Calculated properties

* Fe3Si5 [P-4n2]: r²SCAN theoretical density 5.49 g/cm³, crystal binding energy relative to isolated atoms 4.80 eV/atom, D(EF) 0.272 per eV per atom